{"compound": "LaMg2Cu2", "space_group": "C2/m", "method": "r2SCAN", "elastic constant (C11) [GPa]": 88.8, "elastic constant (C12) [GPa]": 52.0, "elastic constant (C13) [GPa]": 29.1, "elastic constant (C22) [GPa]": 71.7, "elastic constant (C23) [GPa]": 43.6, "elastic constant (C33) [GPa]": 94.5}
{"compound": "Sr2ZnBiSb", "space_group": "Cmc21", "method": "r2SCAN+rVV10", "elastic constant (C44) [GPa]": 16.4, "elastic constant (C55) [GPa]": 29.1, "elastic constant (C66) [GPa]": 34.2}
{"compound": "Mg8InBi6", "space_group": "R-3", "method": "r2SCAN+rVV10", "elastic constant (C11) [GPa]": 62.3, "elastic constant (C12) [GPa]": 37.3, "elastic constant (C13) [GPa]": 24.9, "elastic constant (C33) [GPa]": 67.1, "elastic constant (C44) [GPa]": 17.7, "elastic constant (C14) [GPa]": -0.2}
{"compound": "SrV3O7", "space_group": "Pmmn", "method": "r2SCAN+U", "elastic constant (C44) [GPa]": 43.3, "elastic constant (C55) [GPa]": 1.9, "elastic constant (C66) [GPa]": 32.4}
{"compound": "Pd4Zn3In", "space_group": "R-3m", "method": "r2SCAN", "remark": "elastically unstable", "elastic constant (C11) [GPa]": 221, "elastic constant (C12) [GPa]": 128, "elastic constant (C13) [GPa]": 110, "elastic constant (C33) [GPa]": 204, "elastic constant (C44) [GPa]": 25.8, "elastic constant (C14) [GPa]": -36.9}
{"compound": "NdTe2", "space_group": "P4/nmm", "method": "r2SCAN+rVV10", "elastic constant (C11) [GPa]": 93.6, "elastic constant (C12) [GPa]": 58.1, "elastic constant (C13) [GPa]": 34.8, "elastic constant (C33) [GPa]": 115, "elastic constant (C44) [GPa]": 28.9, "elastic constant (C66) [GPa]": 29.7}
{"compound": "CsUP3O11", "space_group": "P21/c", "method": "r2SCAN", "elastic constant (C11) [GPa]": 102, "elastic constant (C12) [GPa]": 19.3, "elastic constant (C13) [GPa]": 36.7, "elastic constant (C22) [GPa]": 45.8, "elastic constant (C23) [GPa]": 30.7, "elastic constant (C33) [GPa]": 67.8}
{"compound": "Sr3Ga2As4", "space_group": "C2/m", "method": "r2SCAN+rVV10", "remark": "elastically unstable", "elastic constant (C46) [GPa]": 10.5}
{"compound": "Pd2O3", "space_group": "C2/m", "method": "r2SCAN", "elastic constant (C46) [GPa]": 10.2}
{"compound": "CsI4", "space_group": "P21/c", "method": "r2SCAN+rVV10", "elastic constant (C44) [GPa]": 4.1, "elastic constant (C55) [GPa]": 4.5, "elastic constant (C66) [GPa]": 12.4, "elastic constant (C15) [GPa]": -2.4, "elastic constant (C25) [GPa]": -3.4, "elastic constant (C35) [GPa]": 2.4}
{"compound": "ZnGaAlSe4", "space_group": "I-4", "method": "r2SCAN", "elastic constant (C16) [GPa]": 0.9}
{"compound": "YMnNi4", "space_group": "Cmmm", "method": "r2SCAN", "elastic constant (C11) [GPa]": 238, "elastic constant (C12) [GPa]": 99.0, "elastic constant (C13) [GPa]": 99.1, "elastic constant (C22) [GPa]": 227, "elastic constant (C23) [GPa]": 80.1, "elastic constant (C33) [GPa]": 278}